{"compound": "amorphous InGaZnO4 (cooled at 3 K/ps)", "system": "In atom (with a share of the trapped electrons; neighbours O at 2.10, 2.21, 2.22 and 2.24 Å; nearest metal In at 2.80 Å; 4.08 Å from the defect) at interstitial H (charge -1; as a hydroxyl; nearest metals Ga at 2.4 Å, Ga at 2.5 Å, Zn at 2.5 Å, Ga at 2.6 Å and In at 2.7 Å)", "method": "r2SCAN", "remark": "not checked against measurements; a learned potential made the glass; metals trap two of the electrons, and in HSE06 such forms are almost never as stable as charge +1; includes a lasting rearrangement of the glass; without the cell's charged background, about 0.2 eV higher per unit of positive charge; with the core hole its sign may differ", "In 1s XPS binding energy shift (initial-state approximation) referenced to the mean of all In sites in the defect-free film [eV]": 0.39, "In 1s binding energy shift in the initial-state approximation, relative to the same atom without the defect [eV]": 0.14}